Simulation summary

| compound | symmetry | case | theory | remark | energy of formation [eV] |
|---|---|---|---|---|---|
| MgWPt2 | P4/mmm | neutral missing platinum atom, 32 atoms per supercell, pure elements as reference | rVV10 | doubtful: it includes the strain energy of another functional's geometry | 2.4 |
| Y2Co4Si3P | P4mm | neutral missing silicon atom (site 3 of 3), 40 atoms per supercell, pure elements as reference | r2SCAN | doubtful | 3.6 |
| Mn3ZnC2 | P6_3/mmc | neutral carbon antisite on the zinc site, 48 atoms per supercell, pure elements as reference | r2SCAN | doubtful | 3.4 |
| Fe6BSi2 | P31m | neutral missing iron atom (14-fold site), 27 atoms per supercell, pure elements as reference | HSE06 | doubtful: it includes the strain energy of another functional's geometry | 1.4 |
| SrNiGa3 | I4mm | neutral Ga vacancy (5-fold site), 25-atom cell, from the pure elements | BEEF-vdW | doubtful: it includes the strain energy of another functional's geometry | 1.3 |
| Zr4IrGa | P4/mcc | neutral missing zirconium atom, 24 atoms per supercell, pure elements as reference | OFR2 | doubtful: it includes the strain energy of another functional's geometry | 3.0 |
| ordered Mg0.5Cd0.5Te | C2/m | neutral cadmium antisite on the tellurium site (next to 2 Cd and 4 Mg), 48 atoms per supercell, pure elements as reference | PET-OMat-S (machine-learned potential) | - | 1.2 |
| Sc4PdGa3 | Pmm2 | neutral missing gallium atom (site 1 of 3), 32 atoms per supercell, pure elements as reference | optB88-vdW | doubtful: it includes the strain energy of another functional's geometry | 1.9 |
| RuPtNi2Al4 | P4mm | neutral missing platinum atom, 32 atoms per supercell, pure elements as reference | PBEsol | - | 1.8 |
| PtAgBi2O6 | R3 | neutral N interstitial, 30-atom cell, from the pure elements | r2SCAN | - | 2.4 |
| ordered Cd0.25Hg0.5Zn0.25Te | P-42m | neutral missing cadmium atom, 32 atoms per supercell, pure elements as reference | PBEsol | doubtful | 1.8 |
| ordered Ta0.6Nb0.4W | P2/m | neutral niobium antisite on the tungsten site (next to 2 Nb, 2 Ta and 4 W), 40 atoms per supercell, pure elements as reference | OFR2 | doubtful: it includes the strain energy of another functional's geometry | 0.1 |
| ordered In0.125Al0.875N | Cm | neutral nitrogen self-interstitial, 32 atoms per supercell, pure elements as reference | r2SCAN | - | 4.0 |
| AgCd2GaS2Se2 | Pm | neutral missing cadmium atom (site 2 of 2), 32 atoms per supercell, pure elements as reference | r2SCAN+D3(BJ) | doubtful: it includes the strain energy of another functional's geometry | 2.3 |
| ordered Ga0.5Al0.5P0.875As0.125 | R3m | neutral aluminum antisite on the gallium site (site 3 of 4), 48 atoms per supercell, pure elements as reference | PET-OMat-S (machine-learned potential) | - | -0.4 |
| ordered Cd0.25Zn0.75S0.75Se0.25 | P3m1 | neutral missing cadmium atom, 32 atoms per supercell, pure elements as reference | HSE06 | doubtful: it includes the strain energy of another functional's geometry | 4.5 |
| Sr2PtH4 | I4/mmm | neutral missing hydrogen atom (1-fold site), 35 atoms per supercell, pure elements as reference | r2SCAN+rVV10 | - | 1.7 |
| Pd3AuP8 | R-3 | neutral O interstitial, 24-atom cell, from the pure elements | vdW-DF-C09 | doubtful: it includes the strain energy of another functional's geometry | -0.3 |
| Li3LaAt6 | C2 | neutral Li vacancy (site 2 of 3), 30-atom cell, from the pure elements | r2SCAN+D4 | doubtful: it includes the strain energy of another functional's geometry | 3.2 |
| Cd5HgTe6 | R3 | neutral missing tellurium atom (site 3 of 4), 24 atoms per supercell, pure elements as reference | r2SCAN | - | 2.3 |
| ordered GaP0.75Sb0.25 | P3m1 | neutral phosphorus self-interstitial, 32 atoms per supercell, pure elements as reference | PET-OMat-S+D3(BJ) (machine-learned potential) | - | 1.9 |
| ordered HfTa0.25Nb0.75N2 | Pm | neutral tantalum antisite on the niobium site (site 1 of 3), 32 atoms per supercell, pure elements as reference | r2SCAN-L | doubtful: it includes the strain energy of another functional's geometry | 0.2 |
| SrAl | Cmcm | neutral missing aluminum atom (4-fold site), 32-site supercell, μ_Al at the Al-rich limit | PBEsol | - | 1.2 |
| Cs2ThBr5I | I4mm | neutral iodine self-interstitial, 36 atoms per supercell, pure elements as reference | r2SCAN | - | 1.2 |
| CoAl6Si2 | P31m | neutral missing silicon atom, 27 atoms per supercell, pure elements as reference | HSE06 | doubtful: it includes the strain energy of another functional's geometry | 1.4 |
| Ba2PtZn3Ga4 | P-4m2 | neutral barium self-interstitial, 30 atoms per supercell, pure elements as reference | MACE-MPA-0 (machine-learned potential) | - | 3.0 |
| Ba2LaNbO6 | P21/c | neutral O vacancy (site 3 of 3), 40-atom cell, from the pure elements | r2SCAN+rVV10 | doubtful: it includes the strain energy of another functional's geometry | 6.8 |
| BaPdGa6 | P4/mmm | neutral missing gallium atom (next to 5 Ga), 32 atoms per supercell, pure elements as reference | MACE-MPA-0 (machine-learned potential) | - | 1.2 |
| ordered In0.375Ga0.625Te0.5Se0.5 | Pm | neutral indium antisite on the gallium site (next to 1 Ga and 3 Se), 32 atoms per supercell, pure elements as reference | LDA | doubtful: it includes the strain energy of another functional's geometry | 0.0 |
| ordered In0.25Ga0.5Al0.25Sb | I-4 | neutral missing indium atom, 32 atoms per supercell, pure elements as reference | PET-MAD-S 1.6 (machine-learned potential) | - | 2.5 |
| SrCaHgP2 | Cmc2_1 | neutral calcium antisite on the strontium site, 30 atoms per supercell, pure elements as reference | r2SCAN | - | 0.3 |
| Hf2NbSiC4 | Pmc2_1 | neutral missing silicon atom, 32 atoms per supercell, pure elements as reference | SCAN | doubtful: it includes the strain energy of another functional's geometry | 3.5 |